Simulation summary

| compound | case | functional | remark | energy relative to the rock-salt phase [meV per formula unit] |
|---|---|---|---|---|
| wurtzite MgO with 4 Be for Mg in 16 formula units | lowest arrangement found, stress-free | DFT (LDA) | not checked against measurements; the wurtzite cell's phonons weren't tested | -5.1 |